interstitial O near the interface of monoclinic HfO2(001) on amorphous SiO2, 2.2 Å into the monoclinic HfO2 from interface 1, bonded to 2 Hf + 1 O at charge +2, bonded to 2 Hf + 1 Si at charge -2, Fermi level at the VBM of monoclinic HfO2, against O2 molecules by r2SCAN (remark: one site in one model; not converged with the cell's size; its depth differs with its charge; not checked against measurements) => formation energy (charge +2) -0.31 eV
HCOO* on Mo(321) with C5H5 preadsorbed at 2.4 nm⁻², 1.67 nm² cell by rev-vdW-DF2 (remark: this method missed its lab check on clean surfaces; the layer has a lower arrangement that the search missed) => formation energy (against H2O(g), CH4(g) and H2(g)) -0.28 eV
SiHCl2 on the PF3-modified CoSi2(111) slab (silicon termination, initial PF3 surface density 1.8 per nm²), 1.12 nm² cell by RPBE//rev-vdW-DF2 (remark: the same calculation in rev-vdW-DF2 missed its lab check on clean surfaces) => formation energy (against HCl(g), SiH4(g) and H2(g)) -1.65 eV, change in adsorption energy from the clean surface (positive if weaker) 0.09 eV
CH2/Ru(0001) precovered with tmm at a density of 2.9 nm⁻², 1.02 nm² cell, tmm: trimethylenemethane by optB88-vdW//rev-vdW-DF2 (remark: the same calculation in rev-vdW-DF2 missed its lab check on clean surfaces) => formation energy (against CH4(g) and H2(g)) 0.94 eV, change in adsorption energy from the clean surface (positive if weaker) 0.44 eV
interstitial H near the interface of HfO2/SiO2 on Si(110), 0.1 Å into the Si from interface 1, the upper (110) face of Si against SiO2, bonded to 1 O at charge +1, bonded to 1 Si at charge -1, Fermi level at the VBM of Si, against H2 molecules by r2SCAN (remark: one site in one model; not checked against measurements) => formation energy (charge -1) 1.75 eV
N on O's site in amorphous Ga-Zn oxide (Ga:Zn = 1:1), mean over 3 sites with 2 Ga + 1 Zn around the defect's anion, Fermi level at the conduction band minimum, against ½N2 and ½O2 by HSE06 (remark: a learned potential made the glass; not checked against measurements, and a related check on crystals missed) => formation energy (charge -1) 3.42 eV
near-interfacial H_i defect in the a-Al2O3/single-layer MoS2 heterostructure, 2.4 Å into the amorphous Al2O3 from interface 1, bonded to 1 O at charge +1, bonded to 1 H at charge -1, Fermi level at the VBM of monolayer MoS2, against H2 molecules by r²SCAN+rVV10 (remark: one site in one model; its depth differs with its charge; not checked against measurements) => formation energy (charge +1) -1.76 eV
Mo vacancy near the interface of amorphous HfO2 on monolayer MoS2, 3.1 Å into the monolayer MoS2 from interface 2, at a site bonded to 6 S, Fermi level at the VBM of monolayer MoS2, against bcc Mo by r²SCAN+rVV10 (remark: one site in one model; the carrier is trapped on other atoms nearby; not converged with the cell's size; not checked against measurements) => formation energy (charge +1) 6.70 eV, formation energy (charge -2) 9.40 eV, formation energy (charge -3) 11.04 eV
Si on C's site near the interface of nitrided SiO2 on 4H-SiC(11-20), 3.8 Å into the 4H-SiC from interface 2, at a site bonded to 4 Si, Fermi level at the VBM of 4H-SiC, against Si and graphite by HSE06 (remark: one site in one model; not checked against measurements) => formation energy (charge +2) 3.84 eV, formation energy (charge +1) 3.80 eV, formation energy (charge 0) 4.25 eV
O vacancy near the interface of Al2O3/SiO2 on Si(001), 0.9 Å into the amorphous SiO2 from interface 4, the lower (001) face of Si against SiO2, at a site bonded to 2 Si, Fermi level at the VBM of Si, against O2 molecules by HISS (remark: one site in one model; not checked against measurements) => formation energy (charge 0) 5.57 eV
Rh(CH2CHCH) adsorbed on Al/Rh-terminated RhAl(110) precovered with 11.9 Al per nm², 1.01 nm² cell by r²SCAN+rVV10//rev-vdW-DF2 (remark: the same calculation in rev-vdW-DF2 missed its lab check on clean surfaces) => formation energy (against Rh(s), CH4(g) and H2(g)) 1.17 eV
interstitial H near the Al2O3/Si(001) interface, 0.8 Å into the amorphous Al2O3 from interface 2, the lower (001) face of Si against Al2O3, bonded to 1 O at charge +1, bonded to 1 Si at charge -1, Fermi level at the VBM of Si, against H2 molecules by r2SCAN (remark: one site in one model; not checked against measurements) => formation energy (charge +1) 0.38 eV